Computed values

PBE+D3(BJ) predicts that In5GaTe2Se4 (P3m1) (+1.5% uniaxial strain along [11-20]) has a total energy per atom referenced to zero strain of 1.025 meV atom⁻¹ and a σ (uniaxial, tension positive) of 0.729 GPa.